Simulation summary

With LDA, we obtain for the (010) surface of HfZrNbN3 in Imm2 (4.5 Å film) a density of states within about 0.2 eV of the Fermi level of 0.458 states/eV per atom.
With WC, we obtain for columbium carbide in F-43m a density of states within about 0.2 eV of the Fermi level of 0.493 states/eV per atom and a mean Fermi velocity of 5.389 10⁵ m/s.
With optB88-vdW, we obtain for HfTiSi2 in Pmc21 a density of states within about 0.2 eV of the Fermi level of 0.291 states/eV per atom.
Calculations on Pt3Au2Ag in Amm2 with GGA-PBEsol yield a density of states within about 0.2 eV of the Fermi level of 0.467 states/eV per atom, a shear modulus (Hill average) of 60.26 GPa and a Young's modulus (Hill average) of 165.4 GPa.
Calculations on the (010) FeCo2Pt surface in C2/m (5.2-Å-thick slab) with LDA yield a density of states within about 0.2 eV of the Fermi level of 1.161 states/eV per atom, a spin polarisation near the Fermi level of -61.44 % and a largest spin moment on one atom of 2.844 μB.
With GGA-PBE, we obtain for the (100) YNi2Si2 surface in I4/mmm (5.9-Å-thick slab) (remark: doubtful) a density of states within about 0.2 eV of the Fermi level of 0.648 states/eV per atom.
With GGA-PBE, we obtain for the (100) TiTa2Nb2N5 surface in C2/m (13.9-Å-thick slab) a density of states within about 0.2 eV of the Fermi level of 0.390 states/eV per atom.
With LDA, we obtain for a thin (010)-oriented layer of chromium monoarsenide (thickness t ≈ 7 Å) a density of states within about 0.2 eV of the Fermi level of 0.820 states/eV per atom, a spin polarisation near the Fermi level of 42.72 % and a largest spin moment on one atom of 2.585 μB.
With RPBE, we obtain for CoCu3 in P4/mmm a density of states within about 0.2 eV of the Fermi level of 0.709 states/eV per atom, a mean Fermi velocity of 3.777 10⁵ m/s, a spin polarisation near the Fermi level of -56.94 % and a largest spin moment on one atom of 1.639 μB.
With GGA-PBEsol, we obtain for HfTiN2 in P4/mmm a density of states within about 0.2 eV of the Fermi level of 0.401 states/eV per atom and a mean Fermi velocity of 7.480 10⁵ m/s.
With r²SCAN, we obtain for LaCoSi in P4/nmm a density of states within about 0.2 eV of the Fermi level of 0.461 states/eV per atom, a spin polarisation near the Fermi level of 17.67 % and a largest spin moment on one atom of 0.622 μB.
Calculations on the (110) surface of TaNbC2 in P4/mmm (4.4 Å film) with r²SCAN yield a density of states within about 0.2 eV of the Fermi level of 0.332 states/eV per atom.
Calculations on the (100) Hf2Zr3N5 surface in C2/m (9.3-Å-thick slab) with r2SCAN+SOC yield a density of states within about 0.2 eV of the Fermi level of 0.265 states/eV per atom.
With GGA-PBE, we obtain for the (110) MoNi surface in P4/mmm (11.1-Å-thick slab) a density of states within about 0.2 eV of the Fermi level of 1.025 states/eV per atom.
Calculations on CuIn2 in C2/m with GGA-PBE yield a density of states within about 0.2 eV of the Fermi level of 0.332 states/eV per atom and a mean Fermi velocity of 10.71 10⁵ m/s.
With r²SCAN, we obtain for the (010) surface of Pt2Mo-type VNi2 in Immm (8.8 Å film) a density of states within about 0.2 eV of the Fermi level of 1.177 states/eV per atom.